- ordered Hf₀.₅Zr₀.₅O₂ (No. 7), H interstitial adjacent to W incorporated on the Hf sublattice, net spin moment: 1 μB for charge -2, 0 μB for charge -3, metastable defect configuration for charge -3: HSE06 (remark: such energies were too low in their lab check) vertical photoionization energy (electron release from charge -3) 1.12 eV
- wurtzite AlN (P63mc), Ca on Al's site next to Y on Al's site, charge +1, spin 1, about Cs symmetry, nucleus: Al with 4 N at 1.85 to 1.90 Å, 1.9 Å from the atom with the most spin, mean of 2 alike: HSE06 (remark: the isotropic part lacks core polarization) isotropic ²⁷Al hyperfine coupling a -14.1 MHz, axial ²⁷Al hyperfine coupling b (A∥ = a + 2b) 0.38 MHz
- reaction Hf(cyclo[CCHCHCHCH])CpCl2* → HfCpCl2* + cyclo[CCHCHCHCH]* on Hf/N-terminated HfN(100): harmonic transition-state theory on rev-vdW-DF2 (remark: this method missed its lab check on barriers; the saddle is mainly another motion than the bond's breaking) log10 of the forward rate constant in s⁻¹ (200 °C) -1.0, log10 of the forward rate constant in s⁻¹ (300 °C) 1.4, log10 of the forward rate constant in s⁻¹ (400 °C) 3.2, log10 of the backward rate constant in s⁻¹ (300 °C, per site at unit coverages) 5.1
- β-Si3N4(0001) with 6.0 NH2 and 6.0 NH per nm², band of the symmetric N-H stretch of weakly hydrogen-bonded NH2 bonded to Si (3 modes per cell) at the reacting site before the step N-H* + Ru(EtCp)(dmpd) → N-Ru(EtCp)* + Hdmpd (dmpd = 2,4-dimethylpentadienyl), 1.5 nm² cell: PBEsol (remark: not checked against measurements) infrared intensity (per cell, field normal to the surface) 5.8 km/mol
- gas-phase SiH₂Cl₂ activation by Cu(acac) leading to the oxidative addition product CuH(SiHCl₂)(acac), acac: acetylacetonate: PW6B95-D3(BJ)//ωB97X-D3(BJ) (remark: the same calculation in ωB97M-V missed its lab check on activation energies; a lower saddle may exist) activation enthalpy at 298 K (from separated reactants, triplet path) 200.3 kJ/mol
- A-lanthanum(III) oxide, Ge incorporated on the La sublattice, net spin moment: 1 μB for charge 0, 0 μB for charge -1, metastable defect configuration for charge -1: r2SCAN (remark: one charge is never the lowest (negative U)) mass-weighted displacement ΔQ between the charge states (0/-1) 4.50 amu^½ Å, largest displacement of an atom between the charge states (0/-1) 0.58 Å
- α-cristobalite SiO₂(101) with a single-silanol density of 4.9 × 10^14 cm⁻², etch step (*O)3Si(OH) + HF(g) + NH3(g) → (*O)2SiF(OH) + *OH + NH3(g) (HF breaking the Si-O back bond, with NH3 as the proton's relay), 1.63 nm² supercell: HSE06-D3(BJ)//r2SCAN+rVV10 (remark: not checked against measurements; the product is barely a minimum) reaction energy (from the separated reactants to the adsorbed products, before desorption) -0.54 eV
- a-HfO₂/1L-WSe₂ heterostructure, O atom (bonded to 2 Hf at 1.93 to 1.98 Å with an angle of 109°; 3.0 Å from the defect's centre; 1.2 Å into the amorphous HfO2 from the interface) at an O dangling bond (backed by one Hf) with Cl in place of the O (charge 0; 1.2 Å into the amorphous HfO2 from the interface) in a stack: PBEsol ΔSCF on HSE06+D3(BJ) geometries (remark: atoms' shifts narrowly missed their lab check; one small model of the interface) core-level O 1s binding-energy shift (relative to the same atom without the defect) -0.24 eV, initial-state part of the O 1s shift (relative to the same atom without the defect) -0.21 eV, final-state (screening) part of the O 1s shift (relative to the same atom without the defect) -0.03 eV
- bare molybdenum (110) substrate, band of the antisymmetric deformation of CH3 bonded to C (8 modes per cell) at the reacting site after the step SiH3(NiPr2) → SiH3* + NiPr2*, 1.1 nm² surface cell: PBEsol (remark: not checked against measurements; the product may have lower forms) infrared intensity (per cell, field normal to the surface) 21 km/mol
- interstitial H near the interface of HfSiO4 on Si(001), 7.6 Å into the amorphous HfSiO4 from interface 2, the lower (001) face of Si against HfSiO4, bonded to 1 O at charge +1, bonded to 1 Si at charge -1: HSE06 (remark: one site in one model; this method missed its lab check) transition level above valence band of Si (+1/-1) 0.44 eV, transition level below conduction band of Si (+1/-1) 0.68 eV, transition level above valence band of amorphous HfSiO4 (+1/-1) 3.58 eV, transition level below conduction band of amorphous HfSiO4 (+1/-1) 2.32 eV
- uncovered (111) face of CoSi₂ with a terminal silicon–cobalt–silicon trilayer, surface Co atom (bonded to H and 7 Si, and to C of the adsorbate; 0.4 Å below the adsorbate-free surface's top heavy atom) beside intact adsorbed NiCp2, coverage 0.91 × 10¹⁴ cm⁻²: PBEsol ΔSCF on r2SCAN+rVV10 geometries (remark: its lab check passed, but had no case like this; partly dissociated, with a bond stretched by over 18%; its calibration, in a metal, may not carry over) core-level Co 2p3/2 binding energy (from the Fermi level, calibrated to one measured line) 778.51 eV
- second transition state in the aqueous oxidation of the Si-As bond of SiF3-AsH2 (a cluster model of arsenic-doped silicon) by HO2⁻, 3 further explicit waters, etchant at 1 mol/L, multistep oxidation; at this point: As-O forms, Si-As breaks, O-O breaks and H transfer: ωB97M-V/SMD//B3LYP-D4 Si-As Wiberg bond order (bond to the leaving group) 0.59, intrinsic atomic orbital charge on the central Si 1.84 e, intrinsic atomic orbital charge on the leaving As -0.17 e